Task: estimate the PBEsol on HSE06 geometries result for a substitutional Cu impurity at the Y site in C-type Y$_{2}$O$_{3}$ (charge +2, spin 1, on the Y site with 6 O at a mean 2.28 Å, about C1 symmetry, nucleus: Y with 6 O at 2.18 to 2.36 Å, 2.27 Å from the atom with the most spin) (remark: a lower, rearranged state exists).
Answer: net spin on the atom (in its Voronoi cell) -0.012 electrons

Task: estimate the transition-state theory on RPBE//r²SCAN+rVV10 result for the etch step (*O)SiF3 + HCl(g) → *OH + SiClF3(g) (HCl breaking the last Si-O back bond; once the site has reacted with 2 HF) on α-cristobalite SiO2(101) with 4.9 NH2 per nm² (1.63 nm² cell) (remark: r2SCAN+rVV10 missed its lab check on barriers; a higher saddle may lie on the way; the surface is metastable, as it has a lower form).
Answer: log10 of the rate of crossing the barrier in s⁻¹ (from the gas at 1 Torr, per free site, 25 °C) -23.8, log10 of the rate of crossing the barrier in s⁻¹ (from the gas at 1 Torr, per free site, 250 °C) -12.7 and log10 of the rate of crossing the barrier in s⁻¹ (from the gas at 1 Torr, per free site, 600 °C) -6.8

Task: estimate the transition-state theory on HSE06-D3(BJ)//r²SCAN+rVV10 result for the reaction O-GaMe2* + H2O2 → O-GaMe(OMe)* + H2O (oxidant's insertion; following O-H* + GaMe3 → O-GaMe2* + CH4; the grafted Ga is bonded to one O and one OH of the surface) on hydroxylated β-Ga$_{2}$O$_{3}$(010) with a terminal-OH coverage of 5.8 per nm² and a bridging-OH coverage of 5.8 per nm² (surface cell area 1.37 nm²) (remark: not checked against measurements).
Answer: log10 of the rate of crossing the barrier in s⁻¹ (from the gas at 1 Torr, per free site, 100 °C) -7.5, log10 of the rate of crossing the barrier in s⁻¹ (from the gas at 1 Torr, per free site, 200 °C) -5.8, log10 of the rate of crossing the barrier in s⁻¹ (from the gas at 1 Torr, per free site, 300 °C) -4.6, log10 of the rate of crossing the barrier in s⁻¹ (from the gas at 1 Torr, per free site, 400 °C) -3.8, log10 of the rate constant of crossing the barrier in s⁻¹ (from the adsorbed state, 100 °C) -6.6 and log10 of the rate constant of crossing the barrier in s⁻¹ (from the adsorbed state, 200 °C) -2.4

Task: estimate the PBEsol on HSE06 geometries result for O on N's site next to Zr on Al's site in wurtzite AlN (P63mc) (charge 0, spin 1, about Cs symmetry, nucleus: Al with 4 N at 1.84 to 1.90 Å, 3.26 Å from the atom with the most spin, mean of 2 alike) (remark: the ground state is unsure; the sign means little, as η is near 1).
Answer: quadrupole coupling eQVzz/h of ²⁷Al -2.42 MHz

Task: estimate the ωB97X-D3(BJ) result for gaseous MoCl4(thf)2 (name: tetrachlorobis(tetrahydrofuran)molybdenum).
Answer: zero-point energy 6.715 eV

Q: What does HSE give for a substitutional Mg impurity at the B site in h-BN (P6$_{3}$/mmc, #194) (at the measured lattice, charge +1, spin 1, about C3v symmetry, nucleus: B with 3 N at 1.44 to 1.45 Å, 2.78 Å from the atom with the most spin, mean of 3 alike) (remark: in a test radical the isotropic part was over 25% off the all-electron value)?
A: The principal ¹¹B hyperfine value (smallest in size) is -0.29 MHz, the principal ¹¹B hyperfine value (middle in size) is -1.36 MHz, the principal ¹¹B hyperfine value (largest in size) is -1.61 MHz and the core-polarization part of the isotropic ¹¹B hyperfine coupling is -0.01 MHz.

Task: estimate the LC-ωPBE-D3(BJ)/SMD//B3LYP-D4 result for H$_{2}$O$_{2}$/NH$_{3}$ oxidation of the Ge-H bond in the SiGe cluster model GeH$_{2}$(SiH$_{3}$)-H, in water (3 extra waters included explicitly, relative to the preassociated etchant at 1 M, single-step oxidation path) (remark: this method missed its lab check).
Answer: Gibbs energy of the reactant complex relative to the separated reactants (25 °C) 26.8 kJ/mol, Gibbs energy of the transition state relative to the separated reactants (Ge-O forms, H-O forms, Ge-H breaks, O-O breaks and H transfer, 25 °C) 181.5 kJ/mol and Gibbs energy of the product complex relative to the separated reactants (25 °C) -331.4 kJ/mol

Task: estimate the PBEsol ΔSCF on r²SCAN+rVV10 geometries result for an N atom (in C6H18N3Zr; bonded to 2 C and Zr; one of 2 alike) of the adsorbed product of the step O-H* + Zr(NMe2)4 → O-Zr(NMe2)3* + HNMe2 on chlorinated α-Al$_{2}$O$_{3}$(0001) (5.1 terminal Cl/nm², 5.1 bridging OH/nm²) (coverage = 0.73/nm2) (remark: its lab check passed, but had no case like this; the product may have lower forms).
Answer: core-level N 1s binding energy (from the vacuum level of the adsorbate-free surface, calibrated to one measured line) 405.00 eV

Task: estimate the PW6B95-D3(BJ)//ωB97X-D3(BJ) result for the exchange reaction SnCl$_{2}$(g) + GeH$_{4}$(g) → SnHCl(g) + GeH$_{3}$Cl(g) (remark: not checked against measurements).
Answer: activation enthalpy at 298 K (from separated reactants, singlet path) 86.7 kJ/mol

Q: What does ωB97M-V/SMD//B3LYP-D4 give for the aqueous cleavage of the Si-C bond of SiF3-CH2NH2 (a cluster model of a low-k film, as made or after a plasma) by water (3 further explicit waters, in pure water, associative path) (remark: this method missed its lab check)?
A: The Gibbs energy of the product complex relative to the separated reactants (25 °C) is -160.4 kJ/mol.

Q: What does GGA-PBEsol give for SrTiO$_{3}$ (perovskite, 8 f.u. cell, 6 Ba in place of Sr, 6 Hf in place of Ti) (one fully relaxed SQS supercell, Cm symmetry, a$_{pc}$ ≤ b$_{pc}$ ≤ c$_{pc}$) (remark: not checked against measurements)?
A: The lattice constant a is 4.092 Å, the lattice constant b is 4.092 Å, the lattice constant c is 4.115 Å, the volume per formula unit is 68.89 Å³, the mean bond angle at the anions that join octahedra is 169.7 degrees and the largest deviation of a cell angle from 90° is 0.1 degrees.

Task: estimate the ωB97M-V//ωB97X-D3(BJ) result for gaseous Sn(OEt)4 (name: tetraethoxotin).
Answer: O 2p share of the extra electron's orbital in the relaxed anion 33 %, Sn 5s share of the extra electron's orbital in the relaxed anion 28 %, Sn 5p share of the extra electron's orbital in the relaxed anion 25 % and root-mean-square radius of the extra electron's orbital in the relaxed anion 2.0 Å

Task: estimate the r²SCAN+rVV10 result for Mg+Sn co-substituted rocksalt AlN (cation-site fractions: 8.33% Mg, 8.33% Sn) (zero external stress, random alloy modelled by one Al$_{40}$Mg$_{4}$Sn$_{4}$N$_{48}$ SQS).
Answer: mean Bader charge of Al 2.54 e, mean Bader charge of Sn 2.28 e, mean Bader charge of Mg 1.72 e and mean Bader charge of N -2.45 e

Task: estimate the r²SCAN on HSE06 geometries result for a substitutional Bi impurity at the La site in hexagonal La$_{2}$O$_{3}$ (P$\bar{3}$m1, #164) (charge +1, spin 1/2, about C3v symmetry, nucleus: La with 7 O at 2.35 to 2.74 Å, 3.58 Å from the atom with the most spin, mean of 3 alike) (remark: this charge is never the stable one).
Answer: net spin on the atom (in its Voronoi cell) -0.003 electrons

Task: estimate the GGA-PBEsol result for ZrN (Fm$\bar{3}$m, #225) (pure shear stress on the (110) plane in the [001] direction) (remark: not checked against measurements; in r2SCAN an instability sets in before the peak).
Answer: engineering shear strain at the peak stress 40.9 %

Task: estimate the r²SCAN + one-dimensional multiphonon theory with HSE06 coupling result for a vacancy of In next to interstitial F in bixbyite In2O3 (Ia-3) (on the In site with 6 O neighbours at a mean 2.19 Å, net spin 2 μB at charge 0 and 1 μB at charge -1) (remark: the same atoms are lower as another defect; one charge is never the lowest (negative U); other routes probably dominate; such values missed their lab check badly, and real capture can be far faster).
Answer: direct multiphonon capture cross-section at 300 K (electron capture at charge 0) 8.9e-20 cm²